| Formula | Space group | Case | Theory | Remark | Specific surface energy [J/m²] |
|---|---|---|---|---|---|
| hexagonal RbScTe$_2$ (11$\bar{2}$0) | P6$_3$/mmc | 6.4-Å-thick slab | HSE06 | - | 0.40 |
| HfTi7N4 | Imm2 | (010) surface, 6.9 Å film | PBEsol | - | 2.55 |
| L10 VPt (110) | - | 9.4-Å-thick slab | r2SCAN | - | 2.86 |
| tetragonal Ba$_2$IrO$_4$ (100) | I4/mmm | 8.0-Å-thick slab | LDA | doubtful: it includes the strain energy of another functional's geometry | 1.32 |